Simulation summary

HISS gives Al on Ga's site next to a vacancy of N in wurtzite GaN (space group P63mc) (net spin 0 μB at charge +3 and 1 μB at charge +2) (remark: one charge is never the lowest (negative U); the pair isn't bound at some charges; such values missed their lab check) a vertical emission energy for radiative capture of an electron by the defect in charge state +3 of 1.92 eV, an E_opt (vertical), electron photoionization to the conduction band from charge +2 of 3.99 eV, a vertical photoluminescence energy for hole capture at charge +2 of 0.06 eV and a vertical valence-band-to-defect transition energy, initial charge +3 of 2.14 eV.

HISS gives Sn on In's site next to W on In's site in InGaZnO4 (space group P2/m) (with its cations ordered, on the In site with 6 O neighbours at a mean 2.19 Å and the In site with 6 O neighbours at a mean 2.19 Å, net spin 1 μB at charge +3 and 2 μB at charge +2, in a metastable form at charge +2) (remark: the pair isn't bound at some charges; such values missed their lab check) a vertical emission energy for radiative capture of an electron by the defect in charge state +3 of 0.06 eV, an E_opt (vertical), electron photoionization to the conduction band from charge +2 of 2.36 eV, a vertical photoluminescence energy for hole capture at charge +2 of 1.69 eV and a vertical valence-band-to-defect transition energy, initial charge +3 of 3.99 eV.

HISS predicts that a vacancy of O next to a vacancy of O in monoclinic HfO2 (space group P21/c) (on the O site with 4 Hf neighbours at a mean 2.20 Å and the O site with 4 Hf neighbours at a mean 2.20 Å, net spin 0 μB at charge 0 and 1 μB at charge -1, in a metastable form at charge 0) (remark: the host also self-traps holes; such values missed their lab check) has a vertical photoluminescence energy for hole capture at charge -1 of 4.83 eV and a vertical valence-band-to-defect transition energy, initial charge 0 of 6.33 eV.

DD-r2SCAN predicts that the complex formed by a substitutional tantalum impurity at the hafnium site and a hydrogen interstitial defect in HfZrO₄ (space group Pc) (net spin moment: 0 μB for charge +2, 1 μB for charge +1) (remark: one charge is never the lowest (negative U); the pair isn't bound at some charges; such values missed their lab check) has a vertical emission energy for radiative capture of an electron by the defect in charge state +2 of 0.61 eV and an E_opt (vertical), electron photoionization to the conduction band from charge +1 of 2.54 eV.

DD-r2SCAN predicts that the complex formed by a substitutional calcium impurity at the aluminum site and an aluminum vacancy defect in wurtzite AlN (space group P6₃mc) (total spin moment of 1 μB in the -1 charge state and 2 μB in the -2 charge state, with a metastable structure in the -2 charge state) (remark: the pair isn't bound at some charges; such values missed their lab check) has a vertical emission energy for radiative capture of an electron by the defect in charge state -1 of 0.70 eV, an E_opt (vertical), electron photoionization to the conduction band from charge -2 of 3.30 eV, a vertical photoluminescence energy for hole capture at charge -2 of 3.34 eV and a vertical valence-band-to-defect transition energy, initial charge -1 of 5.95 eV.

DD-r2SCAN predicts that a substitutional nitrogen impurity at the oxygen site in anatase (TiO₂) (net spin moment: 1 μB for charge 0, 0 μB for charge -1) (remark: one charge is never the lowest (negative U); the host also self-traps holes; such values missed their lab check) has a vertical photoluminescence energy for hole capture at charge -1 of 0.77 eV and a vertical valence-band-to-defect transition energy, initial charge 0 of 3.10 eV.

HISS gives Mo on In's site in zinc-blende InP (space group F-43m) (net spin 2 μB at charge +1 and 1 μB at charge 0) (remark: such values missed their lab check) a vertical emission energy for radiative capture of an electron by the defect in charge state +1 of 0.43 eV, an E_opt (vertical), electron photoionization to the conduction band from charge 0 of 0.65 eV, a vertical photoluminescence energy for hole capture at charge 0 of 1.08 eV and a vertical valence-band-to-defect transition energy, initial charge +1 of 1.30 eV.

HISS predicts that a substitutional mercury impurity at the indium site in bixbyite In₂O₃ (In site type: 6 × O at mean 2.19 Å, spin polarization 0 μB at q = +1 and 1 μB at q = 0) (remark: a lower electronic state was found; such values missed their lab check) has a vertical emission energy for radiative capture of an electron by the defect in charge state +1 of 1.09 eV and an E_opt (vertical), electron photoionization to the conduction band from charge 0 of 3.32 eV.